Computed values

Sn4SSe2Te (space group Cmmm, orthorhombic); DFT-LDA; Hill-averaged shear modulus GH: 33.31 GPa; Young's modulus (Voigt–Reuss–Hill average): 83.74 GPa; Poisson's ratio (Voigt–Reuss–Hill average): 0.257; longitudinal wave speed cL in a polycrystal: 4.021 km s⁻¹; transverse elastic wave velocity in the polycrystal: 2.300 km s⁻¹; Debye temperature (elastic): 256.4 K
CsLi2As (space group Pmmn, orthorhombic); r²SCAN (remark: doubtful); directionally averaged hole effective mass (harmonic mean): 0.477 mₑ
AgAuCl4 (space group C2/c), +2% biaxial strain in the (001) plane, other dimensions held; SOGGA11-X; computed electronic band gap: 3.89 eV
LiHfPtTl (space group F-43m, cubic); HSE; E_form: -0.66 eV atom⁻¹